{"formula": "near-interface oxygen vacancy in the a-Al₂O₃/ZnO(11-20) stack", "case": "1.7 Å deep in the a-Al₂O₃ layer measured from interface 1, bonded to 3 Al", "xc": "DFT-r2SCAN", "remark": "one site in one model; one charge is only metastable; the same calculation in HSE06 missed its lab check", "(+1/0) charge transition level above the VBM of ZnO [eV]": 1.89}